{"compound": "BiSb3Se6", "system": "Cd_Sb defect (site 1 of 3) in a sheet, 1 of 6 replaced", "method": "r²SCAN", "cell parameter a [Å]": 4.037, "unit cell dimension b [Å]": 7.063, "thickness between the outermost atoms [Å]": 6.966, "mean dopant–neighbour distance over the 6 closest atoms [Å]": 2.879, "relative variation of the area per atom [%]": -0.942}
{"compound": "hafnium silicate (HfSiO4)", "space_group": "#65", "system": "Sc_Hf defect, 1 of 4 replaced", "method": "r²SCAN", "cell parameter a [Å]": 6.322, "unit cell dimension b [Å]": 6.525, "cell parameter along the c axis [Å]": 2.929, "mean dopant–neighbour distance over the 6 closest atoms [Å]": 2.076, "lattice volume change on a per-atom basis [%]": -0.092}